α-cristobalite SiO2(101) with 4.9 single silanols per nm², etch step (*CH2)(*O)2SiF + HF(g) + NH3(g) → (*O)2SiF2 + *CH3 + NH3(g) (HF breaking the Si-C back bond, with NH3 as the proton's relay; CH2 in place of one of the site's O neighbours), 1.63 nm² cell | ωB97M-V//r2SCAN+rVV10 (remark: r2SCAN+rVV10 missed its lab check on barriers) | energy barrier from the adsorbed state 2.26 eV | E_TS relative to the separated reactants 0.87 eV | reverse activation barrier relative to the adsorbed products 1.92 eV
hydroxylated α-Al2O3(0001), with 15.3 bridging OH per nm², reaction O-H* + (O)2ZrCl2* → (O)3ZrCl* + HCl (later ligand exchange; following O-H* + ZrCl4 → O-ZrCl3* + HCl and then O-H* + O-ZrCl3* → (O)2ZrCl2* + HCl; the grafted Zr is bonded to two O and one OH of the surface), 1.37 nm² cell | HSE06-D3(BJ)//r2SCAN+rVV10 (remark: r2SCAN+rVV10 missed its lab check on barriers; a higher saddle may lie on the way; other bonds change too; the products lie above the transition state; the saddle covers only part of the step) | E_a 1.22 eV | overall activation energy, largest rise from any state to a later one, with desorption included 1.57 eV
LaAlO3 in the amorphous state, reaction Al-O + NH3 → Al-NH2 + H-O of one molecule with one Al-O bond, for cleavage of one typical 1.81 Å bond between the Al under attack (bound to 4 O) and the departing O (bound to 2 Al and 2 La, at 94°, 97° and 158° to that bond) | r2SCAN+rVV10 (remark: barely checked against measurements; a learned potential made the glass; other bonds change too; probably about 0.2 eV too low, to judge by coupled cluster on molecules; the search is unsure in glasses with a metal; includes the molecule's move from another atom, where it may react more easily; the attacked bond doesn't fully break) | barrier height from the molecule's lowest-energy configuration adjacent to the bond 1.66 eV
amorphous HfO2 with 6.7 OH/nm², reaction O-AlMe2* + H2O → O-AlMe(OH)* + CH4 (co-reactant's ligand exchange; following O-H* + AlMe3 → O-AlMe2* + CH4; the grafted Al is bonded to one O and one OH of the surface), 1.19 nm² surface cell | RPBE//r2SCAN+rVV10 (remark: r2SCAN+rVV10 missed its lab check on barriers; a higher saddle may lie on the way; one patch of a glass that a learned potential made; the barrier may be largely the molecule's release from another site) | E_a,fwd, largest local-minimum-to-saddle rise 0.59 eV | TS energy vs. separated reactants 0.64 eV | overall activation energy, largest rise from any state to a later one, with desorption included 0.64 eV
H-terminated Ge(111) (one H per surface Ge atom), etch step (*Ge)SiH2Cl + HF(g) → *GeH + SiH2ClF(g) (HF breaking the last Si-Ge back bond), 1.25 nm² surface cell | RPBE//r2SCAN+rVV10 (remark: r2SCAN+rVV10 missed its lab check on barriers) | activation energy E_a with respect to the adsorbed reactant state 1.57 eV | E_TS (relative to separated reactants) 1.52 eV | E_a,rev (from adsorbed products) 2.46 eV
H-covered 4H-SiC(0001) with one adatom bound to each topmost Si, etch step (*C)SiF3 + HF(g) → *CH + SiF4(g) (HF breaking the last Si-C back bond; once the site has reacted with 2 HF), 0.98 nm² surface cell | r2SCAN+rVV10 (remark: this method missed its lab check on barriers; a higher saddle may lie on the way; on the hexagonally stacked one of this polytype's two terraces; other bonds change too; the saddle covers only a later part of the step) | activation energy E_a with respect to the adsorbed reactant state 1.41 eV | E_TS (relative to separated reactants) 1.18 eV
otherwise H-passivated Si(110) surface, reaction SiH2Cl2(g) → SiH2Cl* + Cl* (dissociative adsorption) at two top atoms that face each other across a trough (bare Si and bare Si), 1.25 nm² surface cell | r2SCAN+rVV10 (remark: this method missed its lab check on barriers; a lower path may exist) | energy barrier measured from the adsorbed state 0.40 eV | TS energy vs. separated reactants 0.10 eV | reverse activation barrier E_a(rev) 2.42 eV | overall energy barrier (largest rise from any state to a later one) 0.40 eV
a-SiCN:H (21 at.% H, Si46N32C26H28), reaction Si-H + HBr → Si-Br + H2 of one molecule with one Si-H bond, for the bond with the lowest-energy transition state found | r2SCAN+rVV10 (remark: barely checked against measurements; the glass is a bond-switching model; this glass's gap and easiest reactions may be those of defects; probably about 0.2 eV too low, to judge by coupled cluster on molecules; the molecule may have easier ways to react) | barrier height from the molecule's lowest-energy configuration adjacent to the bond 0.56 eV
β-Si3N4(0001) with 6.0 NH2 and 6.0 NH per nm², etch step (*N)HfF3 + HCl(g) → *NH + HfClF3(g) (HCl breaking the last Hf-N back bond; once the site has reacted with 2 HF; Hf in place of the reacting Si atom; the site also has a dative bond to *NH2), 1.50 nm² cell | rev-vdW-DF2//r2SCAN+rVV10 (remark: r2SCAN+rVV10 missed its lab check on barriers; a higher saddle may lie on the way) | energy barrier from the adsorbed state 1.67 eV | E_TS relative to the separated reactants 0.68 eV | reverse activation barrier relative to the adsorbed products 2.06 eV | overall energy barrier, desorption included (largest energy rise from any state to any later state) 1.84 eV
GaN(10-10), with one F on each top Ga and one H on each top N, etch step *GaF + HCl(g) → *GaF-Cl + H (on 1 N) (HCl splitting its H-Cl bond), 0.99 nm² cell | HSE06-D3(BJ)//r2SCAN+rVV10 (remark: not checked against measurements) | activation energy E_a with respect to the adsorbed reactant state 2.62 eV | E_TS (relative to separated reactants) 2.16 eV | backward barrier 1.74 eV
adsorbate-free W(110), reaction C5H5* → C5H4* + H* (ligand's decomposition on a metal; following CpH → C5H5* + H), 1.13 nm² surface cell | r2SCAN+rVV10 | E_a 0.95 eV | reverse activation barrier E_a(rev) 1.06 eV
(2×1)-reconstructed Si0.5Ge0.5(100) surface with each dimer atom terminated by one hydrogen atom, etch step Cl2(g) → Cl (on a further Ge) + Cl (on a further Si), with the surface's Ge-Si parted (the first reaction of Cl2 near the Si-Ge dimer bond of (*GeH)(*Si)2SiH), at a site with one Si that starts bonded to H at 1.49, Si at 2.35, Si at 2.36 and Ge at 2.46 Å, 1.22 nm² cell | rev-vdW-DF2//r2SCAN+rVV10 (remark: r2SCAN+rVV10 missed its lab check on barriers; a lower path may exist; another bond may react more easily; one random arrangement of the alloy) | activation energy E_a with respect to the adsorbed reactant state 0.15 eV | E_TS (relative to separated reactants) -0.12 eV | backward barrier 2.84 eV | overall energy barrier (largest rise from any state to a later one) 0.15 eV
InAs (110) surface, otherwise clean, reaction PH3(g) + CH3* → PH2* + CH4(g) (exchange with a surface group; the molecule's H atom bonds to the surface group's C atom, and the rest of the molecule stays on the surface) at a surface In atom, neighbouring As capped by H, 1.57 nm² simulation cell | ωB97M-V//r2SCAN+rVV10 (remark: not checked against measurements) | energy barrier measured from the adsorbed state 1.29 eV | TS energy vs. separated reactants 0.52 eV | E_a,rev (from adsorbed products) 1.65 eV
hydroxylated wurtzite ZnO (10-10) with terminal OH, bridging OH and H2O densities of 3.0, 3.0 and 3.0 nm⁻² respectively, reaction O-H* + Sn(NMe2)4 → O-Sn(NMe2)3* + HNMe2 (first ligand exchange), 1.34 nm² surface cell | r2SCAN+rVV10 (remark: this method missed its lab check on barriers; a barrierless path may exist) | energy barrier measured from the adsorbed state 0.00 eV | TS energy vs. separated reactants -1.44 eV | E_a,rev (from adsorbed products) 0.08 eV | overall activation energy, largest rise from any state to a later one, with desorption included 0.37 eV
H-precovered InN(0001), reaction B(C2H5)3(g) + H* → B(C2H5)2* + C2H6(g) (exchange with a surface group; the molecule's C atom bonds to the surface group's H atom, and the rest of the molecule stays on the surface) at a surface In atom, H-covered to 0.75 monolayer, 1.30 nm² periodic surface cell | HSE06-D3(BJ)//r2SCAN+rVV10 (remark: not checked against measurements) | energy barrier measured from the adsorbed state 0.92 eV | TS energy vs. separated reactants 0.04 eV | E_a,rev (from adsorbed products) 0.64 eV | overall activation energy, largest rise from any state to a later one, with desorption included 0.92 eV
hydroxylated bixbyite Y2O3(111), with 3.1 bridging OH per nm², etch step *Y + *OH + HF(g) + HF(g) → *Y-F + HF(g) + H2O(g) (HF turning OH into H2O, with a second HF as the proton's relay), 1.94 nm² surface cell | ωB97M-V//r2SCAN+rVV10 (remark: not checked against measurements; a barrierless path may exist; a higher saddle may lie on the way; the saddle covers only a later part of the step; the saddle may be that of another motion) | energy barrier from the start of the reaction path 0.10 eV | E_TS relative to the separated reactants -2.32 eV | overall energy barrier, desorption included (largest energy rise from any state to any later state) 1.81 eV